the aqueous cleavage of the Si-Ge bond of SiH(GeH3)F-GeH3 (a cluster model of SiGe) by OH⁻, 3 further explicit waters, etchant at 1 mol/L, associative path by ωB97M-V/C-PCM//B3LYP-D4 (remark: this method missed its lab check; the change with temperature is unreliable; rough, as its top isn't a saddle; ωB97M-V's barriers for Ge and SiGe are far above those from measured etch rates) -> log10 of the Eyring rate constant per bond (s⁻¹) at 80 °C and 1 M etchant 6.0
the aqueous cleavage of the Si-O bond of Si(CH3)3-OSiH3 (a cluster model of a low-k organosilicate) by NH2O⁻, 3 further explicit waters, etchant at 1 mol/L, associative path by LC-ωPBE-D3(BJ)/SMD//B3LYP-D4 (remark: this method missed its lab check; the change with temperature is unreliable) -> log10 of the Eyring rate constant per bond (s⁻¹) at 80 °C and 1 M etchant 1.9
aqueous cleavage of the Si-C bond of Si(OH)3-CH=CH2 (a cluster model of a low-k film, as made or after a plasma) by HF2⁻, explicit solvation by 3 further H2O, 1 mol dm⁻³ etchant, by an associative mechanism by r2SCAN-D4/SMD//B3LYP-D4 (remark: this method missed its lab check; the change with temperature is unreliable) -> log10 of the Eyring rate constant per bond (s⁻¹) at 80 °C and 1 M etchant -3.4
aqueous cleavage of the Si-H bond of Si(NH2)3-H (a cluster model of hydrogen-rich nitride or polysilazane) by OH⁻, explicit solvation by 3 further H2O, 1 mol dm⁻³ etchant, by an associative mechanism by ωB97M-V/C-PCM//B3LYP-D4 (remark: this method missed its lab check; the change with temperature is unreliable) -> log10 of the Eyring rate constant per bond (s⁻¹) at 80 °C and 1 M etchant 1.4
hydrolytic cleavage of the Ge-Ge bond of Ge(GeH3)3-GeH3 in liquid water (cluster model for Ge), model with 3 extra explicit waters, reacting directly in pure water without forming an adduct by LC-ωPBE-D3(BJ)/SMD//B3LYP-D4 (remark: this method missed its lab check; the change with temperature is unreliable; rough, as its top isn't a saddle; ωB97M-V's barriers for Ge and SiGe are far above those from measured etch rates) -> decadic logarithm of the Eyring–Polanyi rate per bond in s⁻¹ at 80 °C in neat water -17.8, decadic logarithm of the Eyring–Polanyi rate per bond in s⁻¹ at 160 °C in neat water -13.4
aqueous oxidation of the Si-H bond of Si(OSiH3)(SiH3)2-H (a cluster model of silicon's native oxide) by HO2⁻, 3 additional explicit water molecules, 1 M etchant, stepwise oxidation by r2SCAN-D4/SMD//B3LYP-D4 (remark: this method missed its lab check; the change with temperature is unreliable) -> log10 of the Eyring rate constant per bond (s⁻¹) at 80 °C and 1 M etchant 8.1
aqueous-phase reaction Ge(SiH3)2(OH)-GeH3 + F⁻ (Ge–Ge cleavage, SiGe cluster model), 3 more waters included explicitly, 1 mol dm⁻³ etchant, proceeds directly with no adduct by LC-ωPBE-D3(BJ)/SMD//B3LYP-D4 (remark: this method missed its lab check; the change with temperature is unreliable; ωB97M-V's barriers for Ge and SiGe are far above those from measured etch rates) -> log10 of the Eyring rate constant per bond (s⁻¹) at 80 °C and 1 M etchant -10.3
breaking of the Si-O bond in a cluster model of SiO2, Si(OH)F2-OSi(OH)3, on reaction with HF2⁻ in the aqueous phase, explicit solvation by 3 further H2O, 1 mol dm⁻³ etchant, by an associative mechanism by LC-ωPBE-D3(BJ)/SMD//B3LYP-D4 (remark: this method missed its lab check; the change with temperature is unreliable) -> log10 of the Eyring rate constant per bond (s⁻¹) at 80 °C and 1 M etchant 5.6
reaction Si(OH)3-OSi(OH)3 + HF + CH3COOH (aq, Si-O cleavage, SiO2 cluster model), 3 extra explicit H2O, [preassociated etchant] = 1 M, associative mechanism by r2SCAN-D4/SMD//B3LYP-D4 (remark: this method missed its lab check; the change with temperature is unreliable) -> lg(k/s⁻¹) per bond from Eyring theory at 80 °C and c(preassociated etchant) = 1 mol/L 5.2
Si-Si bond cleavage in Si(SiH3)2(OH)-SiH3 (a cluster model of silicon) by HF in aqueous solution, explicit solvation by 3 further H2O, 1 mol dm⁻³ etchant, by an associative mechanism by LC-ωPBE-D3(BJ)/SMD//B3LYP-D4 (remark: this method missed its lab check; the change with temperature is unreliable) -> log10 of the Eyring rate constant per bond (s⁻¹) at 80 °C and 1 M etchant -4.8
cleavage of the Si–Si bond in the Si cluster model SiH2(OH)-SiF3 by aqueous HF2⁻, explicit solvation by 3 further H2O, 1 mol dm⁻³ etchant, by an associative mechanism by r2SCAN-D4/SMD//B3LYP-D4 (remark: this method missed its lab check; the change with temperature is unreliable) -> log10 of the Eyring rate constant per bond (s⁻¹) at 80 °C and 1 M etchant 7.4
Si(CH3)2F–OSiH3 + F⁻(aq) (Si–O cleavage, low-k OSG cluster model), explicit solvation by 3 further H2O, 1 mol dm⁻³ etchant, by an associative mechanism by DLPNO-CCSD(T)/CBS//B3LYP-D4 plus ωB97M-V/SMD solvation (remark: this method missed its lab check; the change with temperature is unreliable) -> log10 of the Eyring rate constant per bond (s⁻¹) at 80 °C and 1 M etchant 0.0
the aqueous cleavage of the Si-Si bond of SiH3-SiH3 (a cluster model of silicon) by acid hydrolysis with H3O⁺, 3 further explicit waters, etchant at 1 mol/L, direct path with no adduct by r2SCAN-D4/SMD//B3LYP-D4 (remark: this method missed its lab check; the change with temperature is unreliable; probably too high, as the hydronium must stay beside the bond) -> log10 of the Eyring rate constant per bond (s⁻¹) at 80 °C and 1 M etchant -12.3, log10 of the Eyring rate constant per bond (s⁻¹) at 160 °C and 1 M etchant -9.3
the aqueous cleavage of the Si-O bond of Si(OSiH3)2(OH)-OSiH3 (a cluster model of SiO2) by NH3, 3 further explicit waters, etchant at 1 mol/L, associative path by ωB97M-V/C-PCM//B3LYP-D4 (remark: this method missed its lab check; the change with temperature is unreliable) -> log10 of the Eyring rate constant per bond (s⁻¹) at 80 °C and 1 M etchant -6.2
the aqueous cleavage of the Si-O bond of Si(OH)2F-OSiH3 (a cluster model of SiO2) by NH2O⁻, 3 further explicit waters, etchant at 1 mol/L, associative path by LC-ωPBE-D3(BJ)/SMD//B3LYP-D4 (remark: this method missed its lab check; the change with temperature is unreliable) -> log10 of the Eyring rate constant per bond (s⁻¹) at 80 °C and 1 M etchant 2.6
oxidation by H2O2 in water of the Ge–Si bond in SiGe under native oxide (modeled as a Ge(OSiH3)2(SiH3)-SiH3 cluster), 3 additional explicit water molecules, 1 M etchant, stepwise oxidation by r2SCAN-D4/SMD//B3LYP-D4 (remark: this method missed its lab check; the change with temperature is unreliable; ωB97M-V's barriers for Ge and SiGe are far above those from measured etch rates) -> log10 of the Eyring rate constant per bond (s⁻¹) at 80 °C and 1 M etchant 0.0
the aqueous cleavage of the Si-O bond of Si(OH)2-O in the ring Si(OH)2O(Si(OH)2O)2 (a cluster model of strained SiO2) by F⁻, 3 further explicit waters, etchant at 1 mol/L, associative path by r2SCAN-D4/SMD//B3LYP-D4 (remark: this method missed its lab check; the change with temperature is unreliable) -> log10 of the Eyring rate constant per bond (s⁻¹) at 80 °C and 1 M etchant 4.9
aqueous cleavage of the Hf-N bond of Hf(NH2)3-NHHf(NH2)3 (a cluster model of a nitrogen-rich nitride of Hf) by OH⁻, explicit solvation by 3 extra waters, 1 molar etchant, hydrolytic mechanism by PBE0-D3(BJ)/SMD//B3LYP-D4 (remark: this method missed its lab check; the change with temperature is unreliable; the metal has fewer neighbors than in many solids, so may react far more easily than its film; the metal may hold too few waters; ωB97M-V's barriers on metals are below measured ones; forms with a further bridge, which can be much lower, were left out) -> log10 of the Eyring rate constant per bond (s⁻¹) at 80 °C and 1 M etchant 6.0
breaking of the Si-O bond in a cluster model of SiO2, Si(OSiH3)2F-OSiH3, on reaction with NH2O⁻ in the aqueous phase, explicit solvation by 3 further H2O, 1 mol dm⁻³ etchant, by an associative mechanism by PBE0-D3(BJ)/SMD//B3LYP-D4 (remark: this method missed its lab check; the change with temperature is unreliable) -> log10 of the Eyring rate constant per bond (s⁻¹) at 80 °C and 1 M etchant 4.2
the aqueous cleavage of the Al-O bond of AlF2(H2O)-OAl(OH)2(H2O) (a cluster model of Al2O3) by HF with H3O⁺, 3 further explicit waters, etchant at 1 mol/L, its parts already together, a path on which the metal first binds the new group by LC-ωPBE-D3(BJ)/SMD//B3LYP-D4 (remark: this method missed its lab check; the change with temperature is unreliable; the metal has fewer neighbors than in many solids, so may react far more easily than its film; the metal may hold too few waters; ωB97M-V's barriers on metals are below measured ones; forms with a further bridge, which can be much lower, were left out) -> lg(k/s⁻¹) per bond from Eyring theory at 80 °C and c(preassociated etchant) = 1 mol/L 6.8
aqueous silicon–silicon bond oxidation in the Si(OH)3–SiH3 cluster model of Si with peracetic acid as the oxidizer, 3 additional explicit water molecules, 1 M etchant, stepwise oxidation by ωB97M-V/C-PCM//B3LYP-D4 (remark: this method missed its lab check; the change with temperature is unreliable) -> log10 of the Eyring rate constant per bond (s⁻¹) at 80 °C and 1 M etchant -1.7
aqueous Si(CH2SiH3)2F-CH2SiH3 + H2O reaction (Si–C cleavage, cluster model of SiC or SiCO), 3 additional explicit water molecules, pure water, associative mechanism by LC-ωPBE-D3(BJ)/SMD//B3LYP-D4 (remark: this method missed its lab check; the change with temperature is unreliable) -> decadic logarithm of the Eyring–Polanyi rate per bond in s⁻¹ at 80 °C in neat water -16.8, decadic logarithm of the Eyring–Polanyi rate per bond in s⁻¹ at 160 °C in neat water -12.9
aqueous cleavage of the B-O bond of B(OH)2-OPO(OH)2 (a cluster model of borophosphosilicate glass) by HF with H3O⁺, 3 extra explicit H2O, [preassociated etchant] = 1 M, associative mechanism by r2SCAN-D4/SMD//B3LYP-D4 (remark: this method missed its lab check; the change with temperature is unreliable) -> lg(k/s⁻¹) per bond from Eyring theory at 80 °C and c(preassociated etchant) = 1 mol/L 7.0
HF-induced Ge–H bond breaking in the SiGe model cluster Ge(GeH3)2(SiH3)–H in water, 3 more waters included explicitly, 1 mol dm⁻³ etchant, proceeds directly with no adduct by LC-ωPBE-D3(BJ)/SMD//B3LYP-D4 (remark: this method missed its lab check; the change with temperature is unreliable; ωB97M-V's barriers for Ge and SiGe are far above those from measured etch rates) -> log10 of the Eyring rate constant per bond (s⁻¹) at 80 °C and 1 M etchant -10.5